Computed values

r2SCAN predicts that hexagonal ZnAlN (P6₃/mmc) has a density of 4.65 g/cm³, an energy above competing phases of 328 meV/atom, a cohesive energy of 4.04 eV/atom and a states at Fermi level of 0.21 per eV per atom. r2SCAN gives monoclinic GeIrO₄ (P2₁/c) a density of 9.11 g/cm³, an energy above competing phases of 10 meV/atom, a cohesive energy of 5.10 eV/atom and a states at Fermi level of 0.25 per eV per atom. As measured, BiAlO3 (R3c) has a density of 8.201 g/cm³ (perovskite, from unit-cell volume). r²SCAN+rVV10 gives rhombohedral BiAlO₃ (R3c) a density of 8.59 g/cm³, an energy above competing phases of 29 meV/atom and a cohesive energy of 5.29 eV/atom. r²SCAN+rVV10 predicts that Ca2NI (R-3m) has a density of 4.09 g/cm³, an energy above competing phases of -84 meV/atom and a cohesive energy of 4.09 eV/atom. r²SCAN+rVV10 predicts that Ti2SnO6 (P21/c) has a density of 5.32 g/cm³, an energy above competing phases of 11 meV/atom and a cohesive energy of 6.27 eV/atom. r2SCAN predicts that orthorhombic Mo₇Si₃ (Pmc2₁) has a density of 8.68 g/cm³, an energy above competing phases of 96 meV/atom, a cohesive energy of 5.60 eV/atom and a states at Fermi level of 0.47 per eV per atom. r2SCAN gives monoclinic CrPt₅Ge₆ (P2₁/m) a density of 12.45 g/cm³, an energy above competing phases of 13 meV/atom, a cohesive energy of 5.00 eV/atom and a states at Fermi level of 0.26 per eV per atom. r²SCAN+rVV10 predicts that monoclinic YScTe₃ (P2/c) has a density of 5.31 g/cm³, an energy above competing phases of 3 meV/atom and a cohesive energy of 4.77 eV/atom.